{"compound": "an isolated pair of neutral H and Xe atoms", "system": "lowest electronic state found, classical scattering by the repulsive part of the potential, by centre-of-mass energy", "method": "scalar-relativistic PBE0", "remark": "not checked against measurements", "cross section for momentum transfer at an energy of 100 eV [Å²]": 1.33, "cross section for momentum transfer at an energy of 300 eV [Å²]": 0.597, "cross section for momentum transfer at an energy of 1000 eV [Å²]": 0.216, "cross section for momentum transfer at an energy of 3000 eV [Å²]": 0.0698}
{"compound": "pair of neutral F and Tc atoms in vacuum", "system": "lowest-energy state found, classical scattering from the repulsive branch, as a function of c.m. collision energy", "method": "scalar-relativistic LDA", "remark": "not checked against measurements", "cross section for momentum transfer at an energy of 100 eV [Å²]": 2.61, "cross section for momentum transfer at an energy of 300 eV [Å²]": 1.62, "cross section for momentum transfer at an energy of 1000 eV [Å²]": 0.851, "cross section for momentum transfer at an energy of 3000 eV [Å²]": 0.392}
{"compound": "pair of neutral H and Kr atoms in vacuum", "system": "lowest-energy state found, classical scattering from the repulsive branch, as a function of c.m. collision energy", "method": "scalar-relativistic PBE0", "remark": "not checked against measurements", "cross section for momentum transfer at an energy of 100 eV [Å²]": 1.01, "cross section for momentum transfer at an energy of 300 eV [Å²]": 0.433, "cross section for momentum transfer at an energy of 1000 eV [Å²]": 0.146, "cross section for momentum transfer at an energy of 3000 eV [Å²]": 0.0465}
{"compound": "an isolated pair of neutral Ca and Tl atoms", "system": "lowest electronic state found, classical scattering by the repulsive part of the potential, by centre-of-mass energy", "method": "scalar-relativistic MP2", "remark": "not checked against measurements", "cross section for momentum transfer at an energy of 100 eV [Å²]": 4.89, "cross section for momentum transfer at an energy of 300 eV [Å²]": 2.95, "cross section for momentum transfer at an energy of 1000 eV [Å²]": 1.59, "cross section for momentum transfer at an energy of 3000 eV [Å²]": 0.832}